DFT results

Formula & Symmetry & Functional & Result \\
\hline
Cs2SnN6H12 & P-3, no. 147 & HSE06 & calculated energy gap 4.2 eV \\
Sn2Ba5As & I4/mcm, no. 140 & r2SCAN & free-carrier plasma frequency 0.33 eV; Fermi velocity v_F (rms) 2.68 ×10⁵ m/s; minimum plasma frequency 0.23 eV; largest principal plasma frequency 0.46 eV; resistivity × MFP along the best axis 891 ×10⁻¹⁶ Ω m²; spin polarization P of the electric current 95 % \\
ScK2P2S7 & P-1, no. 2 & r²SCAN+SOC & magnitude of the valence-band spin splitting 0.00 meV; k-linear spin-splitting coefficient of the valence band 0.00 eV Å; spin-splitting energy ΔE (CB) 0.00 meV; conduction-band spin-splitting coefficient α 0.00 eV Å \\
CrMo4V8 & C2/m, no. 12 & r2SCAN & ⟨V_Bader⟩(V) 11.7 Å³; ⟨V_Bader⟩(Mo) 18.0 Å³; ⟨V_Bader⟩(Cr) 13.2 Å³ \\
In2Sr3Ge & Cmcm, no. 63 & r2SCAN & free-carrier plasma frequency 2.47 eV; Fermi velocity v_F (rms) 4.39 ×10⁵ m/s; figure of merit ρ_0λ 37.5 ×10⁻¹⁶ Ω m²; minimum plasma frequency 0.97 eV; largest principal plasma frequency 3.95 eV; resistivity × MFP along the best axis 15.1 ×10⁻¹⁶ Ω m² \\
MgFeP4O12 & C2/c & r²SCAN+U & m*_DOS (electrons) 30 m₀; N_c at room temperature 4.1e+21 cm⁻³; gap to the next-higher conduction band in the same spin channel 0.12 eV; hole DOS mass m_dh 30 m₀; effective DOS N_v (T = 300 K) 4.2e+21 cm⁻³; separation of the two highest valence bands in the VBM spin channel 1.42 eV \\
NbPt6Ag & P4/mmm & r2SCAN & C11 326 GPa; C12 193 GPa; C13 203 GPa; C33 315 GPa; C44 101 GPa; C66 95.0 GPa \\
AuCsBr2Cl & I4/mmm, no. 139 & r²SCAN+rVV10 & E_above_hull 0.0 meV atom⁻¹; atomisation energy per atom 2.90 eV atom⁻¹; ρ 5.47 g/cm³; DFT+SOC formation energy -1.124 eV atom⁻¹ \\